First-principles data

Q: What does hybrid DFT (HSE06) give for the N<sub>O</sub>–Y<sub>Zr</sub> pair in monoclinic ZrO<sub>2</sub> (space group P2<sub>1</sub>/c, monoclinic) (charge +3, spin 1/2, on the O site with 3 Zr at a mean 2.09 Å, about C1 symmetry, nucleus: Zr with 7 O at 2.02 to 2.31 Å and 1 N at 2.62 Å, 2.62 Å from the atom with the most spin) (remark: the isotropic part lacks core polarization)?
A: The ⁹¹Zr anisotropic hyperfine coupling constant b (A∥ = a + 2b) is -1.06 MHz.

Task: estimate the hybrid DFT (HSE06) result for a V_N–F pair near the Al<sub>2</sub>O<sub>3</sub>/Al<sub>0.25</sub>Ga<sub>0.75</sub>N(0001) heterointerface (1.5 Å into the Al0.25Ga0.75N from interface 1, the Ga face, (0001), of Al0.25Ga0.75N against Al2O3) (remark: one site in one model; this method missed its lab check).
Answer: Fermi-contact term A<sub>iso</sub> for Ga-69, atom of highest spin density, q = +1 2908.8 MHz

Q: What does DFT (r2SCAN) give for a Zn atom (bonded to 3 O; to 4 O without the defect; 3.46 Å from the defect) at an O vacancy holding two H (charge +2; as one H on metal and a hydroxyl; the missing O was bonded to 2 In and 2 Zn; nearest metals In at 2.1 Å, In at 2.2 Å, Zn at 2.6 Å, Zn at 3.1 Å and Zn at 3.2 Å) in amorphous 2:1:3 indium-gallium-zinc oxide (remark: such values missed their lab check; a learned potential made the glass)?
A: The electric quadrupole interaction constant C_Q(⁶⁷Zn) is 50.4 MHz and the EFG asymmetry parameter η is 0.78.

Task: estimate the PBE0-D3(BJ)/SMD//B3LYP-D4 with no outer waters result for the aqueous conversion of [Zr(C3H3O4)(OH)(H2O)4]²⁺ (pentagonal bipyramidal, singlet, ligand bound by 2 carboxyl O, protonated at carboxyl O) to [Zr(C3H3O4)(OH)(H2O)5]²⁺ (capped octahedral, singlet, ligand bound by 1 carboxyl O, protonated at carboxyl O) (balanced by liquid water; ligand, in any protonation state: malonate) (remark: not checked against measurements).
Answer: standard free energy change ΔG° at 25 °C 10.7 kJ/mol

Q: What does HSE06 on r²SCAN geometries give for an In atom (bonded to 5 O at 1.97 to 2.37 Å) in amorphous 10:1:1 indium-gallium-zinc oxide (defect-free, quenched sample 5) (remark: such values missed their lab check, which had only other elements; a learned potential made the glass)?
A: The ¹¹⁵In C_Q is -398 MHz.

Q: What does r²SCAN+rVV10 give for the band of the wag of H bonded to B and Ge (mixed with the rock of BH2 bonded to two Ge; twist of BH2 bonded to two Ge; one mode per cell) at the reacting site after the step B2H6(g) → BH3* + BH3(g) (at two bonded surface atoms (bare Ge and bare Ge)) on otherwise H-covered Si(110) (1.3 nm² cell) (remark: the product may have lower forms)?
A: The proportion of the band due to the named motion is 42 %.

Task: estimate the PBE0-D3(BJ)//ωB97X-D3(BJ) result for the gas-phase protolysis Rh(C2H4)2(acac) + N2H4 → Rh(NH2NH)(C2H4)2 + Hacac (Hacac: acetylacetone (enol), acac: acetylacetonate) (remark: the same calculation in ωB97M-V missed its lab check on transition metals' reaction enthalpies).
Answer: enthalpy of reaction at 298 K 81.1 kJ/mol

Task: estimate the rev-vdW-DF2 result for the reaction MoBr3* → MoBr2* + Br* on Si-terminated hexagonal MoSi2(10-11).
Answer: TS Mo···Br distance (bond cleavage) 3.52 Å, magnitude of the imaginary frequency at the transition state in the rigid-slab approximation 37 cm^-1, total net Bader charge of the adsorbed species in the TS geometry -1.11 e and zero-point energy contribution to the forward activation barrier -0.01 eV

Q: What does r²SCAN+rVV10 give for the ligand transfer F* + Sn(acac)2 → acac* + SnF(acac), which hands acac to a top Hf atom (originally bonded to 5 F and 1 O) on amorphous HfO<sub>2</sub> with 6.7 F/nm² (1.19 nm² cell) (remark: one patch of a glass that a learned potential made; the saddle may be that of another motion; the surface is metastable, as it has a lower form)?
A: The ΔE<sub>ZPE</sub> for the barrier measured from the adsorbed state is -0.01 eV and the ΔZPE of the transition state relative to the separated reactants is -0.01 eV.

Q: What does r²SCAN ΔSCF give for an O atom (neighbours Zn at 1.89 Å (which has 4 O), Zn at 1.94 Å (4 O), Zn at 1.95 Å (4 O)) in amorphous 1:1:4 indium-gallium-zinc oxide (defect-free, quenched sample 6) (remark: not checked against measurements; a learned potential made the glass)?
A: The core-electron binding energy shift ΔCEBE of O 1s from the O mean in the defect-free film is -0.60 eV.

Q: What does RPBE//r²SCAN+rVV10 give for the reaction Et* → CH2=CH2* + H* (ligand's decomposition on a metal; following C2H6 → Et* + H) on clean W(110) (1.13 nm² cell) (remark: not checked against measurements)?
A: The energy of reaction is -0.34 eV and the reaction energy to the product at the most stable site found is -0.56 eV.

Q: What does DD-r²SCAN give for the Hf<sub>Al</sub>–Hf<sub>Al</sub> pair in theta-Al<sub>2</sub>O<sub>3</sub> (in its lowest form at each charge) (remark: not checked against measurements)?
A: The lowest eigenvalue of the elastic dipole tensor in charge state 0 (positive for lattice expansion) is 22.5 eV, the second-largest principal component of the elastic dipole tensor for charge state 0 (positive if the defect expands the lattice) is 28.8 eV and the maximum eigenvalue of the elastic dipole tensor P<sub>ij</sub> for q = 0 (positive = expansive) is 36.8 eV.

Task: estimate the harmonic transition-state theory on rev-vdW-DF2 result for dissociation of cyclic CH(SiI<sub>3</sub>)CHCHCHCH* into (Cp)* + SiI<sub>3</sub>* on Si-terminated Mo<sub>5</sub>Si<sub>3</sub>(110) (remark: this method missed its lab check on barriers; the barrier may be far too high, as the path may not begin at the reactant's lowest pose; DFT didn't follow the whole path).
Answer: decadic logarithm of the forward rate coefficient in s⁻¹ at 200 °C 5.1, decadic logarithm of the forward rate coefficient in s⁻¹ at 300 °C 6.8, decadic logarithm of the forward rate coefficient in s⁻¹ at 400 °C 8.0, base-10 logarithm of the per-site reverse rate constant in s⁻¹ at 300 °C and unit coverages -0.7 and log10 γ at 300 °C, γ = reaction probability per gas-surface collision 0.0

Q: What does PW6B95-D3(BJ)//ωB97X-D3(BJ) give for the gas-phase adduct of Sn(CH<sub>3</sub>O)Cl<sub>3</sub> with CH<sub>3</sub>OH preceding protonolysis to Sn(CH<sub>3</sub>O)<sub>2</sub>Cl<sub>2</sub> and HCl (singlet) (remark: not checked against measurements)?
A: The enthalpy minus the summed enthalpies of the isolated reactants, all at 298 K is -46.9 kJ/mol.

Task: estimate the HSE06 on r²SCAN geometries result for an O atom (bonded to 1 Ga and 3 Zn; 2.39 Å from the defect) at an O vacancy holding one H (charge -1; as H on metal; the missing O was bonded to 1 In, 1 Ga and 2 Zn; nearest metals Zn at 1.6 Å, Zn at 1.8 Å, Ga at 2.2 Å, In at 2.3 Å and Zn at 2.6 Å) in amorphous In-Ga-Zn oxide (In:Ga:Zn = 1:3:6) (remark: such values missed their lab check; a learned potential made the glass; it may ionize in a larger cell; metals trap two of the electrons, and in HSE06 such forms are almost never as stable as charge +1).
Answer: ¹⁷O quadrupolar coupling constant C_Q 1.50 MHz

Task: estimate the RPBE ΔSCF on r²SCAN+rVV10 geometries result for a Cl atom (in Cl3Zr; bonded to Zr, and to Ti of the surface; one of 3 alike) of the adsorbed product of the step ZrCl4 → ZrCl3* + Cl* on clean TiN(100) surface (coverage 0.86 per nm²) (remark: not checked against measurements; the product may have lower forms).
Answer: ΔBE(Cl 2p3/2) vs. Cl bonded to Zr in ZrCl<sub>4</sub>(g) (adsorbate-free surface work function Φ added) -3.75 eV

Task: estimate the LC-ωPBE-D3(BJ)/SMD//B3LYP-D4 result for the aqueous reaction in which H<sub>2</sub>O<sub>2</sub> combined with HF oxidizes the silicon–silicon bond of SiH<sub>2</sub>F-SiH<sub>3</sub> (a molecular model of silicon) (3 further explicit waters, etchant at 1 mol/L, its parts already together, one-step oxidation) (remark: this method missed its lab check; the change with temperature is unreliable).
Answer: log10 k (Eyring, per bond, k in s⁻¹, 80 °C, 1 M preassociated etchant) -2.2

Task: estimate the hybrid DFT (HSE06) result for a germanium vacancy near the interface of SiO<sub>2</sub> with the (001) surface of relaxed Si<sub>0.25</sub>Ge<sub>0.75</sub> (4.7 Å into the Si0.25Ge0.75 from interface 2, at a site bonded to 3 Ge + 1 Si) (remark: one site in one model; one charge is only metastable; includes a wider rearrangement of the stack; not converged with the cell's size; a broken-symmetry spin state; this method missed its lab check).
Answer: (-2/-3) charge transition level above the VBM of Si<sub>0.25</sub>Ge<sub>0.75</sub> 0.88 eV, trap depth below the Si<sub>0.25</sub>Ge<sub>0.75</sub> conduction band edge, -2/-3 transition -0.05 eV, E<sub>t</sub> − E<sub>v</sub> (-2/-3), a-SiO<sub>2</sub> 5.25 eV and E<sub>c</sub> − E(-2/-3), amorphous SiO<sub>2</sub> 2.22 eV

Task: estimate the r²SCAN-D4/SMD//B3LYP-D4 result for the aqueous PAA + HF oxidation of the Si–Ge bond of SiH<sub>2</sub>(OH)–GeH<sub>3</sub>, a SiGe cluster model (3 further explicit waters, etchant at 1 mol/L, its parts already together, multistep oxidation) (remark: this method missed its lab check; ωB97M-V's barriers for Ge and SiGe are far above those from measured etch rates).
Answer: activation free energy at 25 °C (largest rise from the reactants or any earlier minimum) 64.5 kJ/mol and log10 k (Eyring, per bond, k in s⁻¹, 25 °C, 1 M preassociated etchant) 1.5

Task: estimate the r²SCAN with HSE06 band edges result for the point defect Fe<sub>i</sub> in cubic GaAl<sub>3</sub>P<sub>4</sub> (space group P-43m, cubic) (an ordered alloy) (remark: a lower state may be missing).
Answer: lowest stable defect charge state 0.00 e

Q: What does r²SCAN on HSE06 geometries give for S on N's site next to a vacancy of Ga in wurtzite GaN (space group P63mc) (charge +1, spin 3/2, about C3v symmetry, nucleus: N with 4 Ga at 1.94 to 1.96 Å, 2.98 Å from the atom with the most spin, mean of 6 alike) (remark: the ground state is unsure; in a test radical the isotropic part was over 25% off the all-electron value)?
A: The ¹⁴N isotropic hyperfine coupling constant is 1.58 MHz and the axial part b of the ¹⁴N hyperfine interaction (A∥ = a<sub>iso</sub> + 2b) is 0.79 MHz.

Q: What does rev-vdW-DF2 give for (CH<sub>3</sub>)<sub>3</sub>CNH<sub>2</sub> on Rh(111) + 2.5 Me-amd/nm² precoverage (1.57 nm² cell, Me-amd: N,N'-dimethylacetamidinate) (remark: this method missed its lab check on clean surfaces)?
A: The chemisorption or physisorption energy (negative if bound) is -1.07 eV.

Task: estimate the RPBE//rev-vdW-DF2 result for Ru(dmbd)(CO)<sub>3</sub>* → Ru(CO)<sub>3</sub>* + dmbd* on Ru(10-15) with 5.9 NH nm⁻² preadsorbed (1.69 nm² cell, dmbd: 2,3-dimethylbutadiene) (remark: the layer rearranges into a higher form than its reference, and a lower one may exist; an adsorbed state may be short-lived; the search may have missed a lower arrangement of the layer).
Answer: activation energy from the adsorbed reactant 0.50 eV

Task: estimate the DFT (r2SCAN) result for Si<sub>3</sub>Ge (P-4m2) containing 1.5×10²¹ Tl atoms/cm³ in place of 4.17% of the Si atoms (ordered alloy, periodic array of neutral dopants, site beside 2 Si and 2 Ge, at the undoped r2SCAN lattice, site symmetry mm2, no spin-orbit coupling) (remark: not checked against measurements; another form is close in energy, and other methods may prefer it; the band is ill-defined at some k-points; the Fermi level is uncertain).
Answer: valence band maximum relative to the Fermi level 0.393 eV and E<sub>C</sub> − E<sub>F</sub> 0.716 eV

Q: What does r²SCAN molecular dynamics give for one impact of a neutral 25 eV Cl atom on clean Mo(110) (incident along the normal, aimed at a point 0.1 Å from the highest Mo atom, on a line that passes 0.10 Å from Mo at the top and 1.47 Å from Mo 2.1 Å below the top, slab at 0 K, depths below the host's highest atom, negative above it) (remark: one trajectory, not a mean)?
A: The distance of the incident particle from the nearest target atom 0.7 fs into the simulation is 3.51 Å, the distance of the incident particle from the nearest target atom 5.9 fs into the simulation is 2.88 Å, the distance of the incident particle from the nearest target atom 11 fs into the simulation is 2.24 Å, the distance of the incident particle from the nearest target atom 16.2 fs into the simulation is 1.62 Å, the distance of the incident particle from the nearest target atom 20.4 fs into the simulation is 1.42 Å and the distance of the incident particle from the nearest target atom 28.6 fs into the simulation is 2.20 Å.

Q: What does optB86b-vdW on r²SCAN geometries give for dissolved Pt in Ni2Al3 (space group P-3m1) (rich limits set by the pure elements or spontaneous vacancies, ignoring other compounds) (remark: the same calculation in r2SCAN missed its lab check)?
A: The equilibrium activation energy for diffusion by the Ni vacancy mechanism, relative to its most stable site (Ni-rich limit) is 4.43 eV and the equilibrium activation energy for diffusion by the Ni vacancy mechanism, relative to its most stable site (Al-rich limit) is 2.89 eV.

Task: estimate the HISS result for oxygen interstitial near the interface between orthorhombic HfO<sub>2</sub>(100) and amorphous SiO<sub>2</sub> (0.5 Å into the amorphous SiO2 from interface 1, bonded to 1 Hf + 1 O at charge +1, bonded to 1 Hf + 1 Si at charge -2, Fermi level at the VBM of orthorhombic HfO2, against O2 molecules) (remark: one site in one model; not checked against measurements).
Answer: ΔE<sub>f</sub>, charge state +1 -1.44 eV, ΔE<sub>f</sub>, charge state 0 1.24 eV, ΔE<sub>f</sub>, charge state -1 4.30 eV and ΔE<sub>f</sub>, charge state -2 6.47 eV

Q: What does DFT (r2SCAN) give for an extra Ni atom in amorphous Ta3N5 (charge +3, mean over cells' lowest sites) (remark: this method missed its lab check; a learned potential made the glass)?
A: The nearest-neighbor distance of Ni is 1.83 Å.

Task: estimate the harmonic transition-state theory on r²SCAN+rVV10//rev-vdW-DF2 result for the reaction Ta(CH3)2(NH2)Cl2* + H* → Ta(CH3)(NH2)Cl2* + CH4* on N-terminated ε-TaN(10-11) (remark: the same calculation in rev-vdW-DF2 missed its lab check on barriers; a bond is so stretched that an adsorbate may be little more than its pieces; the barrier may be far too high, as the path may not begin at the reactant's lowest pose).
Answer: log10 of the forward rate constant in s⁻¹ at 200 °C, per site at unit coverages -5.1, log10 of the forward rate constant in s⁻¹ at 300 °C, per site at unit coverages -1.8 and log10 of the forward rate constant in s⁻¹ at 400 °C, per site at unit coverages 0.5

Task: estimate the harmonic transition-state theory on r²SCAN+rVV10//rev-vdW-DF2 result for the Si<sub>2</sub>H<sub>6</sub>* → SiH<sub>3</sub>SiH<sub>2</sub>* + H* step on a RhSi(011) surface (MnP type, b < a < c) terminated by Si and precovered with 12.6 Si atoms per nm² (1.58 nm² cell) (remark: the same calculation in rev-vdW-DF2 missed its lab check on clean surfaces' barriers; the search may have missed a lower arrangement of the layer).
Answer: decadic logarithm of the forward rate coefficient in s⁻¹ at 200 °C 9.2, decadic logarithm of the forward rate coefficient in s⁻¹ at 300 °C 9.6, decadic logarithm of the forward rate coefficient in s⁻¹ at 400 °C 9.9, base-10 logarithm of the per-site reverse rate constant in s⁻¹ at 300 °C and unit coverages 1.7 and log10 γ at 300 °C, γ = reaction probability per gas-surface collision -2.0

Task: estimate the DD-RSH-CAM result for Cd on Al's site in AlSb (space group F-43m) (remark: a further charge may be stable; this method missed its lab check).
Answer: maximum stable charge state 0.00 e and lowest stable defect charge state -1 e

Q: What does rev-vdW-DF2 give for the band of the Si-H stretch of SiH bonded to three Ge (one mode per cell) at the reacting site before the step H* + H* → H2(g) (at neighbouring atoms of two dimers in one row (Si-H and Si-H)) on otherwise clean Si0.25Ge0.75(001)-2×1 (2.5 nm² cell)?
A: The harmonic vibrational wavenumber ν̃ is 2050 cm^-1.